ωB97M-V/SMD//B3LYP-D4 with no outer waters gives the water-solvated [Zr(C3H7NO2)(OH)4(H2O)] complex (distorted octahedral, singlet, ligand bound by 1 carboxyl O, protonated at amine N; ligand, in any protonation state: β-alaninate) a Wiberg bond order between zirconium and the coordinated carboxyl oxygen of 0.41, a smallest WBI between Zr and coordinated OH⁻ of 0.59, a maximum Zr–OH Wiberg bond index of 0.81 and a Zr–OH₂ bond order (Wiberg) of 0.26.